Formula; Symmetry; Method; Theoretical minimum direct energy gap [eV]; Theoretical band-gap energy (incl. SOC) [eV]
ordered In₀.₅Al₀.₅As; R3m; HSE06; 1.33; 1.21